First-principles data

Within r2SCAN, Y2GeCl2 [No. 166] (remark: doubtful: it includes the strain energy of another functional's geometry) is found to have a ΔH_f of -1.93 eV atom⁻¹.